DFT results

(110) monoclinic TiTa2C2 surface (C2/c), film 8.8 angstroms in thickness / PET-OMAD-S (machine-learned potential) / specific surface energy: 3.7 J m-2
rhombohedral In2Ga5Sb7 (R3m), neutral missing Sb atom (site 1 of 7), 42 atoms per supercell / r²SCAN / calculated energy gap between occupied and unoccupied states: 0.000 eV
Mg3Y3Pd2Au, (10-10)-oriented film, ca. 13 Å thick, in the ordered crystal's own setting / HSE06 / DOS near EF (about ±0.2 eV): 0.713 states/eV per atom
tetragonal Zr2TiFe2Cu (I4/mmm) / PET-OMat-S (machine-learned potential) / formation energy: -0.2 eV/atom
Hf2Ti2Al3 (Cmmm), Sc substituting for Hf, 1 in 8 / r²SCAN / a-axis length: 5.253 Å / b lattice parameter: 9.097 Å / lattice parameter c: 5.160 Å / doped-site bond distance d_avg, averaged over the 15 nearest neighbours: 3.121 Å / volumetric strain based on volume per atom: 0.264 %
EuHg (Pm-3m), neutral Eu vacancy, 32-atom cell / r²SCAN (remark: doubtful) / DOS near EF (about ±0.4 eV): 2.217 states/eV per atom
monoclinic TaV3N3 (C2/m) / GGA-PBEsol / volume: 10 Å³ per atom
hexagonal YFe6Si6 (P6/mmm) / r2SCAN+rVV10 / calculated energy band gap: 0.0 eV
cubic Ni4AgIn (F-43m) / HISS (remark: not the ground state; doubtful) / DOS near EF (about ±0.4 eV): 0.561 states/eV per atom
orthorhombic HfZr2TiSi8 (Amm2), substitutional Ta on the Zr site, 25% Ta-doped / mBEEF / DOS near EF (about ±0.4 eV): 0.307 states/eV per atom
W2SnS4Se2, neutral Sn-on-Se antisite (8-fold site) in a sheet, 27-atom cell / PBE0@PBE (remark: doubtful) / calculated maximum gap around the Fermi energy: 1.385 eV / calculated energy gap between occupied and unoccupied states: 1.385 eV
monoclinic PbSn2HgTe4 (P2/m), substitutional In on the Sn site (site 2 of 2), 12.5% In-doped / r²SCAN / a-axis length: 7.803 Å / b lattice parameter: 4.441 Å / lattice parameter c: 7.835 Å / doped-site bond distance d_avg, averaged over the 6 nearest neighbours: 3.075 Å / volumetric strain based on volume per atom: -0.442 %
monoclinic In3GaS4 (Pm), substitutional Se on the S site (site 4 of 4), 1 in every 16 substituted / r²SCAN / energy of substitution: 0.2 eV
tetragonal Li2MgCdAs2 (P-4m2) / r²SCAN / volume: 20 Å³ per atom
orthorhombic Zr3CP (Cmcm) / r2SCAN-L / calculated energy band gap: 0.0 eV
Hf5Ti3C8 (Cm) / r²SCAN / a-axis length: 5.562 Å / b lattice parameter: 3.211 Å / lattice parameter c: 20.93 Å
(100) tetragonal Y4CSn2 surface (I4/mmm), film 9.5 angstroms in thickness / GGA-PBEsol / specific surface energy: 1.2 J m-2
CaZn2AlSi (I-4m2) / GGA-PBEsol / bulk modulus: 72 GPa
Pt2AgGa2 (P4/mbm), (100) surface, 7.4 Å film / r²SCAN / specific surface energy: 1.5 J m-2
orthorhombic Au2Zn3 (Fdd2) / r²SCAN / volume: 15 Å³ per atom
(001) cubic AuSnSb surface (P2_13), film 6.6 angstroms in thickness / GGA-PBEsol (remark: doubtful: the cells may differ in a second way, such as a distortion that only some of them made, so their differences needn't come from the stated change) / DOS near EF (about ±0.2 eV): 0.294 states/eV per atom
RuCo (P3m1) / rev-vdW-DF2 / DOS near EF (about ±0.4 eV): 1.151 states/eV per atom / spin polarisation near the Fermi level: -6.64 % / largest on-site spin moment: 1.354 μ_B
(101) tetragonal Ca4PdAg surface (P4/mcc), film 9.5 angstroms in thickness / HSE06 (remark: doubtful: it includes the strain energy of another functional's geometry) / specific surface energy: 0.5 J m-2
HgZn3Se4 (P3m1) / GGA-PBEsol (remark: doubtful: the gap is so narrow that the bands may be inverted) / directionally averaged hole effective mass (harmonic mean): 0.112 m0